First-principles data

the (10-1) monoclinic Ca5CdO6 surface in C2/m was studied in r²SCAN, where its surface energy equals 0.78 J/m2.